Calculated properties

Task: estimate the r2SCAN molecular dynamics result for the recoil ejection of H from the surface of Si0.5Ge0.5 (100) (2×1) dimer-reconstructed surface, one H per dimer atom, with 19.6 extra O/nm² (individual trajectory of hydrogen recoiling perpendicularly outward from 0.63 Å below the slab's highest atom, initial kinetic energy 5.672 eV, 1 H–O bond to the surface, 0 K, 1.22 nm² cell).
Answer: kinetic energy of the H along the normal (at 1.78 fs) 3.24 eV, kinetic energy of the H along the normal (at 4.49 fs) 0.99 eV, kinetic energy of the H along the normal (at 9.72 fs) 0.33 eV and kinetic energy of the H along the normal (at 16.61 fs) 0.22 eV